DFT results

At the PBEsol ΔSCF on r2SCAN+rVV10 geometries level, a surface Zr atom (bonded to 8 O; 4.6 Å below the adsorbate-free surface's top heavy atom; one of 2 alike) beside reacted F2 (split into 2 × F (on Zr)) on bare m-ZrO2(-111) surface (surface concentration Γ = 0.75 nm⁻²) (remark: its lab check passed, but had no case like this; other products may be lower; less sure for a transition metal in a compound) shows a Zr 3d5/2 chemical shift referenced to the substrate's own Zr 3d5/2 line of -0.12 eV.